Simulation summary

Calculations on the elementary step HCOOH* → HCO* + OH* on the Rh(111) surface precovered by acetylacetonate (1.9 per nm²) (1.57 nm² cell, acac: acetylacetonate) with RPBE//rev-vdW-DF2 (remark: the clean surface's value is doubtful; the clean surface's cell may differ in width) yield a transition-state destabilisation relative to the clean surface, both energies referenced to the gas (positive = less stable) of 0.04 eV. Calculations on the reaction AlH3(N(CH3)3)* → AlH3* + N(CH3)3* on Ru(0001) precovered with 3.1 Me-amd per nm² (1.59 nm² cell, Me-amd: N,N'-dimethylacetamidinate) with RPBE//rev-vdW-DF2 (remark: the barrier may be too high, as the path starts above the reactants' lowest state; the clean surface's cell may differ in width) yield a transition-state destabilisation relative to the clean surface, both energies referenced to the gas (positive = less stable) of 2.94 eV.